First-principles data

RPBE//r²SCAN+rVV10 predicts that the etch step (*Ge)2(*SiCl)SiCl + Cl(g) → (*Ge)2SiCl2 + *SiCl• (Cl• breaking the Si-Si dimer bond; Ge in place of two of the site's Si neighbours) on Si(100)-(2×1) passivated with one Cl per dimer atom (two per dimer) (surface area of 1.18 nm² per cell) (remark: not checked against measurements; other bonds change too; without the halogen atom's spin-orbit coupling) has a product energy with respect to the separated reactants of -0.74 eV.